[DFT-r2SCAN] KReO4 [I41/a], at 300 K: lattice contribution to the thermal conductivity along a within one grain of size 100 nm = 0.88 W/m·K, intragrain lattice thermal conductivity along b for a grain size of 100 nm = 0.88 W/m·K
[DFT-r2SCAN] monoclinic BaCaO12P4 [#14], calculated at 300 K: lattice contribution to the thermal conductivity along a within one grain of size 100 nm = 1.5 W/m·K, lattice thermal conductivity along the c axis within a single 100 nm grain = 0.89 W/m·K
[DFT-r2SCAN] α-O8P2Sr3, calculated at 300 K: lattice contribution to the thermal conductivity along a within one grain of size 100 nm = 1.7 W/m·K, intragrain lattice thermal conductivity along b for a grain size of 100 nm = 1.7 W/m·K
[DFT-r2SCAN] orthorhombic BaC2N4Zn [#61], calculated at 300 K: lattice contribution to the thermal conductivity along a within one grain of size 100 nm = 1.2 W/m·K, intragrain lattice thermal conductivity along b for a grain size of 100 nm = 1.4 W/m·K, lattice thermal conductivity along the c axis within a single 100 nm grain = 1.4 W/m·K
[r²SCAN+rVV10] rhombohedral BFSe [#160], calculated at 300 K: lattice contribution to the thermal conductivity along a within one grain of size 100 nm = 13 W/m·K, intragrain lattice thermal conductivity along b for a grain size of 100 nm = 13 W/m·K, lattice thermal conductivity along the c axis within a single 100 nm grain = 1.7 W/m·K
[DFT-r2SCAN] monoclinic KLaO12P4 [#4], calculated at 300 K: lattice contribution to the thermal conductivity along a within one grain of size 100 nm = 1.3 W/m·K, lattice thermal conductivity along the c axis within a single 100 nm grain = 0.85 W/m·K
[DFT-r2SCAN] GeSi2O6 [C2/c], at 300 K: lattice contribution to the thermal conductivity along a within one grain of size 100 nm = 5.8 W/m·K, intragrain lattice thermal conductivity along b for a grain size of 100 nm = 3.3 W/m·K, lattice thermal conductivity along the c axis within a single 100 nm grain = 5.5 W/m·K
[DFT-r2SCAN] Y2(CN2)3 [R-3c], at 300 K: lattice contribution to the thermal conductivity along a within one grain of size 100 nm = 2.9 W/m·K, intragrain lattice thermal conductivity along b for a grain size of 100 nm = 2.9 W/m·K, lattice thermal conductivity along the c axis within a single 100 nm grain = 4.4 W/m·K